Relaxed structures from a DFT study of B substituting for Si at the metastable form of the coincidence interface of C54 TiSi2(001) with N-terminated TiN(111)

They can include metastable forms and reference structures, such as a clean host or a free molecule. Learned potentials proposed many of the starting structures, and made any amorphous part.

A periodic cell (BN76Si79Ti97), relaxed in r2SCAN with the first 59 atoms held:
253
Lattice="11.873 4.1324 0 2.3153 12.3972 0 0.2345 0.0124 21.0248" pbc="T T T"
Ti 6.356 7.856 17.347
Ti 3.435 8.077 17.347
Ti 5.11 10.427 17.323
Ti 6.681 12.847 17.29
Ti 1.513 0.639 17.364
Ti 5.979 2.877 17.383
Ti 3.102 3.053 17.412
Ti 10.534 5.026 17.408
Ti 7.616 5.262 17.356
Ti 4.733 5.464 17.391
Ti 12.098 7.407 17.391
Ti 9.21 7.651 17.359
Ti 10.799 10.035 17.421
Ti 7.928 10.238 17.39
Ti 2.23 10.663 17.45
Ti 9.538 12.677 17.424
Ti 11.206 15.053 17.409
Ti 1.791 5.681 17.458
Ti 12.423 12.433 17.457
N 4.486 2.087 18.432
N 7.726 6.929 18.438
N 1.609 2.26 18.488
N 6.113 4.529 18.548
N 10.602 6.675 18.456
N 1.984 7.333 18.47
N 6.452 9.472 18.51
N 5.291 12.108 18.544
N 3.703 9.65 18.623
N 10.833 11.763 18.592
N 7.948 11.984 18.611
N 9.711 14.342 18.601
N 14.264 16.41 18.648
N 9.004 4.4 18.669
N 12.093 9.033 18.698
N 9.258 9.31 18.657
N 12.606 14.183 18.709
N 4.814 7.095 19.03
N 3.217 4.712 19.062
Si 6.618 12.36 19.894
Si 4.128 8.533 19.989
Ti 9.077 11.016 20.009
Ti 4.155 11.219 19.973
Si 8.97 5.514 20.142
Si 1.839 1.852 20.22
Ti 4.311 2.91 20.194
Si 4.253 5.746 20.193
Ti 6.744 7.011 20.166
Ti 11.431 7.12 20.215
Si 9.136 8.355 20.225
Si 6.536 9.832 20.239
Si 9.004 14.188 20.235
Ti 11.276 15.274 20.156
Si 6.627 4.293 20.251
Si 11.645 4.557 20.297
Si 11.561 9.672 20.328
Si 11.361 12.067 20.288
Si 13.204 13.62 20.29
Si 1.997 4.238 20.426
Ti 1.834 7.019 20.368
Ti 2.794 9.053 1.21
Si 7.554 11.792 1.22
Ti 5.244 13.235 1.184
Ti 9.937 13.187 1.247
Ti 9.982 4.935 1.296
Ti 5.229 4.978 1.299
Si 5.196 7.696 1.308
Ti 7.584 9.054 1.251
Si 9.972 10.424 1.346
Si 5.21 10.562 1.28
Si 2.766 11.763 1.29
Si 5.27 2.233 1.386
Si 0.55 2.254 1.423
Si 7.558 3.53 1.367
Si 2.887 3.573 1.407
Si 2.917 6.326 1.379
Si 7.68 6.355 1.371
Si 9.948 7.637 1.403
Si 12.342 14.66 1.354
Ti 12.397 9.076 1.46
Si 12.279 11.749 1.515
Si 2.906 2.16 3.448
Ti 5.22 9.1 3.402
Si 2.875 10.465 3.447
Si 7.635 10.477 3.392
Si 5.154 11.835 3.384
Si 9.921 11.803 3.45
Ti 7.583 13.183 3.434
Ti 0.491 0.787 3.461
Si 5.227 3.555 3.464
Si 9.96 3.555 3.513
Ti 7.628 4.934 3.499
Ti 2.861 4.957 3.508
Si 10.03 6.322 3.501
Si 5.289 6.365 3.456
Si 2.807 7.71 3.459
Si 7.605 7.676 3.466
Si 12.324 7.655 3.535
Ti 9.995 9.066 3.499
Ti 12.329 13.228 3.51
Si 9.999 14.586 3.464
Si 12.4 10.465 3.571
Si 6.452 8.415 5.536
Ti 6.396 11.171 5.524
Si 4.069 1.488 5.588
Ti 1.722 2.892 5.602
Ti 6.44 2.876 5.598
Si 8.851 4.232 5.639
Si 4.112 4.265 5.59
Si 6.377 5.577 5.624
Si 11.195 5.604 5.65
Ti 4.047 7.039 5.593
Si 3.998 9.734 5.551
Si 8.752 9.772 5.57
Ti 11.134 11.153 5.628
Si 4.072 12.563 5.552
Si 8.806 12.569 5.635
Si 1.661 5.583 5.686
Ti 8.811 6.989 5.664
Si 1.708 8.407 5.659
Si 11.186 8.422 5.664
Si 11.084 13.845 5.668
Ti 13.539 15.258 5.654
Si 3.932 5.571 7.64
Si 6.404 9.775 7.6
Ti 4.102 11.13 7.643
Si 1.744 1.516 7.652
Ti 4.055 2.898 7.741
Ti 6.349 7.021 7.684
Si 8.487 8.463 7.694
Si 11.36 9.784 7.743
Si 11.376 4.278 7.787
Si 8.791 5.49 7.809
Ti 1.695 6.977 7.792
Ti 11.161 7.033 7.815
Si 4.113 8.387 7.811
Ti 8.756 11.079 7.763
Si 6.469 12.524 7.782
Si 11.126 12.505 7.804
Si 8.701 13.875 7.824
Ti 11.115 15.25 7.817
Si 1.67 4.215 7.894
Si 6.456 4.259 7.853
Si 13.39 13.857 7.869
Si 9.84 9.108 9.49
Si 3.231 9.772 9.524
Si 7.892 6.845 9.556
Si 5.811 10.987 9.696
Si 5.617 8.097 9.816
Ti 1.453 0.528 9.928
Ti 4.945 5.443 9.909
B 10.726 7.183 9.918
Ti 10.367 4.977 9.982
Si 9.419 11.793 10.036
Ti 12.428 12.52 10.044
Ti 6.017 2.824 10.066
Si 3.111 3.049 10.109
Si 1.668 5.724 10.148
Si 11.18 15.071 10.302
N 6.217 9.508 10.769
N 3.134 4.738 10.914
N 1.748 2.322 11.066
N 11.844 4.121 11.133
N 4.881 7.124 11.11
N 1.889 7.279 11.148
N 10.856 11.773 11.107
N 5.218 12.055 11.071
N 4.455 2.214 11.163
N 6.099 4.49 11.185
N 10.587 6.667 11.207
N 12.323 9.152 11.228
N 9.382 9.322 11.186
N 3.47 9.692 11.233
N 8.163 11.922 11.247
N 12.443 14.138 11.232
N 9.749 14.369 11.208
N 8.982 4.214 11.257
N 7.78 6.904 11.253
Ti 10.79 8.392 12.329
Ti 7.889 8.596 12.327
Ti 6.602 11.196 12.321
Ti 3.652 11.397 12.339
Ti 3.082 1.346 12.355
Ti 1.714 3.973 12.411
Ti 12.072 5.771 12.379
Ti 9.116 5.946 12.434
Ti 6.238 6.152 12.387
Ti 3.292 6.453 12.356
Ti 4.914 8.792 12.377
Ti 2.014 8.992 12.389
Ti 12.269 10.778 12.448
Ti 8.178 13.581 12.37
Ti 12.775 15.759 12.437
Ti 7.458 3.647 12.456
Ti 4.595 3.826 12.479
Ti 9.486 10.952 12.474
Ti 10.984 13.387 12.509
N 1.519 0.668 13.608
N 3.107 3.058 13.644
N 10.531 5.037 13.638
N 4.705 5.486 13.635
N 1.842 5.679 13.649
N 12.113 7.43 13.634
N 9.224 7.651 13.611
N 6.339 7.862 13.588
N 3.432 8.061 13.625
N 7.941 10.227 13.612
N 5.07 10.446 13.582
N 6.705 12.835 13.627
N 5.983 2.86 13.656
N 7.62 5.265 13.679
N 10.835 10.005 13.683
N 2.203 10.658 13.664
N 12.425 12.422 13.686
N 9.553 12.644 13.699
N 11.2 15.048 13.705
Ti 8.067 11.9 14.841
Ti 5.174 12.099 14.827
Ti 4.485 2.154 14.876
Ti 1.624 2.355 14.877
Ti 9.01 4.304 14.903
Ti 6.113 4.531 14.925
Ti 3.235 4.752 14.919
Ti 10.626 6.702 14.876
Ti 7.694 6.918 14.864
Ti 4.838 7.107 14.855
Ti 1.962 7.325 14.945
Ti 12.222 9.087 14.894
Ti 9.332 9.303 14.879
Ti 6.45 9.507 14.864
Ti 3.575 9.728 14.861
Ti 12.58 14.07 14.932
Ti 9.687 14.318 14.928
Ti 14.185 16.476 14.916
Ti 10.958 11.691 14.97
N 2.99 1.404 16.097
N 7.505 3.58 16.15
N 4.598 3.809 16.15
N 12.005 5.744 16.128
N 9.125 5.978 16.13
N 6.203 6.184 16.141
N 10.722 8.382 16.14
N 7.824 8.579 16.104
N 4.957 8.771 16.088
N 6.573 11.17 16.068
N 3.705 11.377 16.134
N 8.184 13.591 16.111
N 1.734 4.017 16.156
N 3.333 6.391 16.169
N 2.072 9.002 16.169
N 12.329 10.749 16.195
N 9.429 10.981 16.173
N 11.06 13.378 16.18
N 12.71 15.746 16.172

A periodic cell (BN76Si79Ti97), relaxed in r2SCAN with the first 59 atoms held:
253
Lattice="11.873 4.1324 0 2.3153 12.3972 0 0.2345 0.0124 21.0248" pbc="T T T"
Ti 6.356 7.856 17.347
Ti 3.435 8.077 17.347
Ti 5.11 10.427 17.323
Ti 6.681 12.847 17.29
Ti 1.513 0.639 17.364
Ti 5.979 2.877 17.383
Ti 3.102 3.053 17.412
Ti 10.534 5.026 17.408
Ti 7.616 5.262 17.356
Ti 4.733 5.464 17.391
Ti 12.098 7.407 17.391
Ti 9.21 7.651 17.359
Ti 10.799 10.035 17.421
Ti 7.928 10.238 17.39
Ti 2.23 10.663 17.45
Ti 9.538 12.677 17.424
Ti 11.206 15.053 17.409
Ti 1.791 5.681 17.458
Ti 12.423 12.433 17.457
N 4.486 2.087 18.432
N 7.726 6.929 18.438
N 1.609 2.26 18.488
N 6.113 4.529 18.548
N 10.602 6.675 18.456
N 1.984 7.333 18.47
N 6.452 9.472 18.51
N 5.291 12.108 18.544
N 3.703 9.65 18.623
N 10.833 11.763 18.592
N 7.948 11.984 18.611
N 9.711 14.342 18.601
N 14.264 16.41 18.648
N 9.004 4.4 18.669
N 12.093 9.033 18.698
N 9.258 9.31 18.657
N 12.606 14.183 18.709
N 4.814 7.095 19.03
N 3.217 4.712 19.062
Si 6.618 12.36 19.894
Si 4.128 8.533 19.989
Ti 9.077 11.016 20.009
Ti 4.155 11.219 19.973
Si 8.97 5.514 20.142
Si 1.839 1.852 20.22
Ti 4.311 2.91 20.194
Si 4.253 5.746 20.193
Ti 6.744 7.011 20.166
Ti 11.431 7.12 20.215
Si 9.136 8.355 20.225
Si 6.536 9.832 20.239
Si 9.004 14.188 20.235
Ti 11.276 15.274 20.156
Si 6.627 4.293 20.251
Si 11.645 4.557 20.297
Si 11.561 9.672 20.328
Si 11.361 12.067 20.288
Si 13.204 13.62 20.29
Si 1.997 4.238 20.426
Ti 1.834 7.019 20.368
Ti 7.586 9.044 1.245
Ti 2.799 9.052 1.211
Si 7.561 11.776 1.199
Ti 5.252 13.233 1.176
Ti 9.943 13.185 1.234
Ti 9.988 4.934 1.298
Ti 5.235 4.979 1.303
Si 5.202 7.695 1.313
Si 9.976 10.372 1.308
Si 5.212 10.556 1.278
Si 2.771 11.765 1.294
Si 0.555 2.249 1.431
Si 5.269 2.249 1.368
Si 7.563 3.534 1.365
Si 2.897 3.597 1.388
Si 2.923 6.327 1.376
Si 7.683 6.343 1.371
Si 9.947 7.623 1.404
Si 12.348 14.664 1.353
Ti 12.399 9.071 1.456
Si 12.288 11.746 1.513
Si 2.874 2.2 3.388
Ti 5.236 9.104 3.405
Si 2.898 10.461 3.445
Si 7.662 10.467 3.382
Si 10.002 11.749 3.366
Si 5.175 11.829 3.379
Ti 7.59 13.18 3.357
Ti 0.506 0.779 3.477
Si 5.243 3.535 3.478
Si 9.965 3.554 3.513
Ti 7.634 4.922 3.505
Ti 2.884 4.953 3.505
Si 10.042 6.314 3.512
Si 5.3 6.361 3.466
Si 2.83 7.71 3.462
Si 7.62 7.666 3.463
Si 12.33 7.655 3.539
Ti 10.017 9.055 3.496
Ti 12.353 13.229 3.505
Si 10.007 14.576 3.459
Si 12.428 10.461 3.567
Si 8.989 12.519 5.41
Si 3.931 1.504 5.468
Si 6.464 8.409 5.523
Si 8.769 9.755 5.549
Ti 6.479 11.244 5.519
Ti 6.442 2.805 5.635
Ti 1.723 2.876 5.612
Si 4.124 4.232 5.591
Si 8.862 4.232 5.643
Si 6.4 5.562 5.64
Ti 4.059 7.025 5.605
Si 4.007 9.739 5.559
Ti 11.155 11.134 5.633
Si 4.096 12.526 5.571
Ti 13.554 15.252 5.643
Si 1.674 5.575 5.669
Si 11.2 5.586 5.669
Ti 8.817 6.999 5.672
Si 1.742 8.409 5.661
Si 11.197 8.404 5.696
Si 11.127 13.847 5.666
B 7.588 13.126 6.757
Si 1.789 1.461 7.647
Si 3.971 5.526 7.639
Si 6.409 9.794 7.574
Ti 4.134 2.804 7.714
Ti 6.378 7.032 7.687
Si 8.505 8.496 7.705
Ti 4.143 11.13 7.69
Ti 8.709 11.184 7.671
Si 11.391 4.241 7.824
Si 8.849 5.49 7.828
Ti 1.728 6.949 7.784
Ti 11.234 6.982 7.806
Si 4.193 8.427 7.784
Si 11.392 9.741 7.804
Si 11.164 12.493 7.785
Ti 11.127 15.238 7.819
Si 1.694 4.196 7.916
Si 6.479 4.272 7.87
Si 13.393 13.867 7.851
Si 8.893 13.859 8.07
Si 8.011 6.895 9.543
Si 9.669 9.424 9.451
Si 3.18 9.657 9.517
Si 5.639 8.052 9.821
Si 5.548 10.888 9.806
Ti 1.384 0.491 9.9
Ti 4.968 5.442 9.912
Ti 10.383 5.047 10.03
Si 9.377 11.945 9.991
Ti 12.43 12.524 10.028
Ti 6.025 2.855 10.11
Si 3.193 3.095 10.066
Si 1.769 5.767 10.105
Si 12.077 7.417 10.153
Si 11.186 15.084 10.305
N 6.176 9.494 10.764
N 1.66 2.429 10.928
N 3.162 4.748 10.913
N 12.345 9.003 11.049
N 4.883 7.119 11.119
N 10.831 11.791 11.066
N 5.185 12.069 11.094
N 4.421 2.226 11.159
N 11.82 4.122 11.163
N 8.991 4.233 11.248
N 6.114 4.513 11.21
N 10.74 6.722 11.194
N 7.78 6.931 11.238
N 1.871 7.25 11.167
N 9.399 9.297 11.172
N 3.46 9.681 11.239
N 8.134 11.932 11.216
N 12.443 14.14 11.231
N 9.756 14.382 11.234
Ti 7.881 8.603 12.33
Ti 6.604 11.224 12.329
Ti 3.042 1.361 12.357
Ti 9.156 5.98 12.387
Ti 6.254 6.163 12.393
Ti 3.305 6.447 12.364
Ti 10.71 8.358 12.401
Ti 4.901 8.79 12.391
Ti 2.004 8.982 12.388
Ti 12.23 10.759 12.413
Ti 9.472 10.966 12.437
Ti 3.626 11.395 12.351
Ti 8.16 13.6 12.372
Ti 12.757 15.751 12.446
Ti 7.473 3.663 12.462
Ti 4.601 3.839 12.487
Ti 1.749 4.03 12.505
Ti 12.018 5.729 12.475
Ti 10.982 13.38 12.504
N 1.517 0.661 13.631
N 3.104 3.055 13.65
N 4.714 5.494 13.64
N 1.828 5.687 13.644
N 9.217 7.656 13.619
N 6.337 7.869 13.593
N 3.425 8.059 13.631
N 7.934 10.24 13.604
N 5.064 10.447 13.585
N 6.685 12.852 13.614
N 5.985 2.868 13.658
N 10.516 5.036 13.663
N 7.639 5.275 13.675
N 12.12 7.434 13.653
N 10.821 10.019 13.682
N 2.192 10.645 13.67
N 12.413 12.4 13.67
N 9.544 12.646 13.688
N 11.196 15.043 13.71
Ti 8.06 11.904 14.835
Ti 5.167 12.1 14.826
Ti 4.476 2.158 14.87
Ti 1.62 2.354 14.895
Ti 9.015 4.309 14.907
Ti 6.106 4.532 14.934
Ti 3.235 4.746 14.916
Ti 10.628 6.71 14.895
Ti 7.708 6.926 14.851
Ti 4.84 7.108 14.862
Ti 1.951 7.302 14.923
Ti 12.216 9.089 14.911
Ti 9.327 9.322 14.871
Ti 6.448 9.51 14.87
Ti 3.571 9.72 14.873
Ti 12.575 14.063 14.938
Ti 9.682 14.32 14.927
Ti 14.191 16.464 14.926
Ti 10.95 11.689 14.962
N 2.99 1.403 16.102
N 7.507 3.582 16.147
N 12.004 5.741 16.135
N 9.124 5.978 16.135
N 6.21 6.186 16.137
N 10.717 8.387 16.144
N 7.824 8.582 16.104
N 4.958 8.769 16.091
N 6.572 11.173 16.069
N 3.704 11.372 16.14
N 8.179 13.594 16.108
N 4.596 3.809 16.153
N 1.731 4.02 16.159
N 3.333 6.39 16.171
N 2.069 8.992 16.166
N 12.323 10.751 16.197
N 9.421 10.987 16.17
N 11.055 13.375 16.179
N 12.708 15.74 16.172

A slab (BN76Si79Ti97, net moment 1.4 μB), relaxed in r2SCAN with the first 59 atoms held:
253
Lattice="11.873 4.1324 0 2.3153 12.3972 0 0 0 33.23" pbc="T T F"
Ti 6.681 12.847 12.448
Ti 1.513 0.639 12.522
Ti 5.979 2.877 12.541
Ti 7.616 5.262 12.514
Ti 4.733 5.464 12.549
Ti 12.098 7.407 12.549
Ti 9.21 7.651 12.517
Ti 6.356 7.856 12.505
Ti 3.435 8.077 12.505
Ti 7.928 10.238 12.548
Ti 5.11 10.427 12.481
Ti 3.102 3.053 12.57
Ti 10.534 5.026 12.566
Ti 1.791 5.681 12.616
Ti 10.799 10.035 12.579
Ti 2.23 10.663 12.608
Ti 12.423 12.433 12.615
Ti 9.538 12.677 12.582
Ti 11.206 15.053 12.567
N 4.486 2.087 13.59
N 1.609 2.26 13.645
N 10.602 6.675 13.614
N 7.726 6.929 13.596
N 1.984 7.333 13.628
N 6.113 4.529 13.705
N 6.452 9.472 13.668
N 5.291 12.108 13.702
N 9.004 4.4 13.827
N 9.258 9.31 13.815
N 3.703 9.65 13.781
N 10.833 11.763 13.75
N 7.948 11.984 13.769
N 2.391 12.278 13.806
N 9.711 14.342 13.759
N 12.093 9.033 13.856
N 12.606 14.183 13.867
N 3.217 4.712 14.22
N 4.814 7.095 14.188
Si 4.128 8.533 15.147
Ti 4.155 11.219 15.131
Si 6.618 12.36 15.052
Ti 9.077 11.016 15.167
Si 8.97 5.514 15.3
Ti 6.744 7.011 15.324
Ti 11.276 15.274 15.314
Si 1.839 1.852 15.378
Ti 4.311 2.91 15.352
Si 6.627 4.293 15.409
Si 4.253 5.746 15.351
Ti 11.431 7.12 15.373
Si 9.136 8.355 15.383
Si 6.536 9.832 15.397
Si 11.361 12.067 15.446
Si 13.204 13.62 15.448
Si 9.004 14.188 15.393
Si 11.645 4.557 15.455
Ti 1.834 7.019 15.526
Si 11.561 9.672 15.485
Si 1.997 4.238 15.583
N 4.492 2.131 6.512
N 1.606 2.35 6.52
N 8.991 4.295 6.523
N 6.107 4.516 6.523
N 3.222 4.738 6.53
N 10.604 6.695 6.522
N 7.722 6.906 6.512
N 4.834 7.121 6.518
N 1.954 7.342 6.543
N 12.217 9.093 6.538
N 9.342 9.304 6.518
N 6.456 9.517 6.503
N 3.566 9.732 6.517
N 10.96 11.694 6.539
N 8.079 11.915 6.509
N 5.188 12.133 6.5
N 2.306 12.348 6.519
N 12.568 14.083 6.536
N 9.697 14.304 6.526
Ti 2.987 1.401 7.331
Ti 11.981 5.747 7.349
Ti 9.1 5.964 7.343
Ti 6.218 6.186 7.342
Ti 7.836 8.576 7.332
Ti 4.951 8.792 7.333
Ti 9.45 10.969 7.347
Ti 6.569 11.188 7.317
Ti 3.688 11.401 7.332
Ti 8.185 13.583 7.337
Ti 7.484 3.576 7.351
Ti 4.6 3.795 7.351
Ti 1.721 4.011 7.361
Ti 3.334 6.402 7.363
Ti 10.717 8.356 7.354
Ti 2.071 9.008 7.37
Ti 12.329 10.752 7.383
Ti 11.067 13.358 7.368
Ti 12.682 15.75 7.355
N 1.493 0.676 8.874
N 5.998 2.849 8.875
N 3.106 3.077 8.881
N 10.494 5.024 8.886
N 7.62 5.236 8.879
N 4.72 5.457 8.894
N 1.838 5.677 8.906
N 12.101 7.426 8.885
N 9.222 7.636 8.881
N 6.335 7.842 8.867
N 3.453 8.063 8.886
N 10.834 10.031 8.911
N 7.962 10.245 8.867
N 5.07 10.464 8.858
N 2.19 10.673 8.89
N 12.447 12.419 8.912
N 9.579 12.639 8.892
N 6.693 12.863 8.865
N 11.199 15.027 8.9
Ti 4.495 2.157 10.019
Ti 1.605 2.348 10.043
Ti 9 4.295 10.035
Ti 10.61 6.686 10.038
Ti 7.711 6.892 10.023
Ti 4.83 7.116 10.024
Ti 9.339 9.3 10.03
Ti 6.45 9.513 10.016
Ti 3.571 9.724 10.036
Ti 8.079 11.912 10.008
Ti 5.183 12.125 9.986
Ti 9.697 14.315 10.037
Ti 6.108 4.52 10.07
Ti 3.227 4.74 10.069
Ti 1.955 7.326 10.095
Ti 12.222 9.088 10.064
Ti 10.96 11.697 10.091
Ti 2.311 12.333 10.059
Ti 12.584 14.076 10.069
N 6.578 11.177 11.228
N 2.993 1.411 11.26
N 7.504 3.576 11.299
N 4.599 3.806 11.309
N 1.727 4.014 11.32
N 12.001 5.738 11.29
N 9.12 5.966 11.294
N 6.206 6.178 11.291
N 3.331 6.391 11.328
N 10.719 8.375 11.299
N 7.827 8.576 11.267
N 4.96 8.772 11.256
N 2.069 9.005 11.328
N 9.433 10.984 11.322
N 3.706 11.385 11.295
N 11.064 13.375 11.332
N 8.192 13.594 11.264
N 12.706 15.745 11.328
N 12.322 10.753 11.353
Ti 3.023 9.065 17.383
Ti 7.817 9.074 17.429
Si 7.788 11.81 17.409
Ti 10.167 13.201 17.436
Ti 5.477 13.251 17.376
Si 7.789 3.544 17.547
Ti 5.461 4.987 17.49
Ti 10.213 4.957 17.46
Si 7.912 6.374 17.55
Si 5.427 7.719 17.489
Si 10.204 10.428 17.53
Si 5.451 10.576 17.473
Si 3.004 11.786 17.468
Si 12.569 14.677 17.521
Si 0.788 2.269 17.619
Si 5.505 2.254 17.58
Si 3.119 3.589 17.596
Si 3.148 6.331 17.562
Si 10.184 7.663 17.58
Ti 12.631 9.086 17.649
Si 12.512 11.756 17.695
Si 3.115 2.19 19.643
Si 10.155 3.59 19.634
Si 5.517 6.378 19.636
Si 3.034 7.731 19.623
Si 7.819 7.705 19.628
Ti 5.444 9.116 19.603
Si 3.115 10.472 19.591
Si 7.857 10.493 19.577
Si 10.169 11.806 19.622
Si 5.378 11.858 19.589
Ti 7.803 13.197 19.627
Ti 0.721 0.794 19.654
Si 0.703 3.54 19.742
Si 5.443 3.566 19.682
Ti 3.11 4.973 19.701
Ti 7.834 4.957 19.676
Si 10.255 6.334 19.655
Ti 10.223 9.076 19.693
Ti 12.551 13.25 19.673
Si 10.203 14.598 19.656
Si 12.619 10.474 19.76
Si 4.275 1.528 21.75
Ti 4.262 7.023 21.733
Si 6.66 8.395 21.738
Ti 6.596 11.145 21.716
Ti 13.742 15.294 21.696
Ti 1.934 2.887 21.844
Ti 6.687 2.903 21.824
Si 4.33 4.304 21.849
Si 9.08 4.279 21.777
Si 1.887 5.636 21.85
Si 6.6 5.644 21.833
Si 11.388 5.642 21.808
Ti 9.038 7.032 21.773
Si 1.911 8.43 21.805
Si 4.231 9.779 21.768
Si 8.956 9.775 21.767
Ti 11.362 11.144 21.829
Si 4.265 12.547 21.806
Si 9.039 12.511 21.76
Si 11.32 13.855 21.83
Si 11.412 8.424 21.872
Si 11.471 4.222 23.821
Si 4.286 8.343 23.786
Si 6.754 9.759 23.826
Si 6.564 12.537 23.836
Si 8.772 13.743 23.833
Si 13.643 14.046 23.835
Si 9.025 5.583 23.923
Si 4.236 5.683 23.941
Si 8.867 8.456 23.854
Ti 11.351 15.288 23.941
Si 1.882 1.456 23.981
Ti 4.275 2.899 23.98
Si 1.897 4.338 23.992
Ti 11.29 7.039 24.026
Ti 1.974 7.074 23.994
Ti 6.658 7.069 23.992
Si 11.615 9.718 23.999
Ti 4.278 11.122 23.988
Ti 8.984 11.096 23.981
Si 11.584 12.441 23.995
Si 6.779 4.43 24.09
Si 3.01 9.043 25.669
Si 10.086 9.199 25.712
Si 10.021 12.787 25.665
Si 5.508 8.977 25.773
Si 8.963 7.014 25.893
Si 6.669 11.116 25.875
Ti 6.529 2.617 25.98
Ti 10.645 5.068 25.969
Ti 5.676 13.516 26.026
Ti 12.306 14.005 25.997
Si 1.032 2.159 26.121
Ti 5.309 4.984 26.054
Si 2.731 3.89 26.182
B 4.463 2.987 26.291
Si 8.524 3.95 26.375
